{"compound": "1T-HfS2", "space_group": "P-3m1, No. 164", "system": "shear strain of +2.25% between the [1-100] and [11-20] directions", "method": "LDA", "calculated E_g^dir [eV]": 1.532}
{"compound": "wurtzite CdS", "system": "[11-20] axis strained uniaxially by -2%", "method": "HSE06@PBE", "calculated E_g^dir [eV]": 2.064, "measured": "unstrained CdS (P63mc): band gap 2.42 eV (bulk)"}